Computed values

## alpha-quartz SiO2, copper in an interstitial position, charge +2, spin 1/2, about C1 symmetry, nucleus: O with 2 Si at 1.63 to 1.66 Å, 2.44 Å from the atom with the most spin
r²SCAN on HSE06 geometries results
remark: in a test radical the isotropic part was over 25% off the all-electron value
¹⁷O isotropic hyperfine coupling constant: -10.9 MHz
¹⁷O dipolar hyperfine coupling T (A∥ = a_iso + 2T): -3.36 MHz

## monoclinic HfO2 in P21/c, vacancy of Hf next to a vacancy of O, charge -3, spin 1/2, on the O site with 3 Hf at a mean 2.08 Å, about C1 symmetry, nucleus: O with 3 Hf at 2.05 to 2.11 Å, 2.11 Å from the atom with the most spin
PBEsol on HSE06 geometries results
¹⁷O isotropic hyperfine coupling constant: -6.56 MHz
¹⁷O dipolar hyperfine coupling T (A∥ = a_iso + 2T): -3.28 MHz
quadrupolar coupling constant χ of oxygen-17: -1.01 MHz
Voronoi spin population of the atom: 0.059 electrons